First-principles data

Within HISS, an N dangling bond (backed by two Ga and one Al) with added H near the interface of Si3N4 on the polar faces of Al0.25Ga0.75N (1.1 Å into the Al0.25Ga0.75N from interface 2, the N face, (000-1), of Al0.25Ga0.75N against Si3N4) (remark: one site in one model; shallow levels aren't counted; a lower structure may be missing) is found to have a charge state stable throughout the band gap of Al0.25Ga0.75N of 0.00 e.